Calculated properties

According to r2SCAN-D4//ωB97X-D3(BJ), the gas-phase ion-pair formation e⁻ + Ti(NHMe)(NMe2)3 → Ti(NMe2)3⁺ + NHMe⁻ + e⁻ (remark: not checked against measurements) has a thermochemical threshold energy at 0 K of 8.68 eV. According to HSE06 on r2SCAN geometries, an O atom (bonded to 3 In and 1 Ga; 3.09 Å from the defect) at an O vacancy holding one H (charge +1; as H on metal; the missing O was bonded to 1 In and 2 Zn; nearest metals Zn at 1.9 Å, In at 1.9 Å, Zn at 1.9 Å, Ga at 3.5 Å and Ga at 3.7 Å) in amorphous In-Ga-Zn oxide (In:Ga:Zn = 1:2:1) (remark: such values missed their lab check; a learned potential made the glass; includes a lasting rearrangement of the glass) has a quadrupole coupling C_Q of ¹⁷O of 2.50 MHz.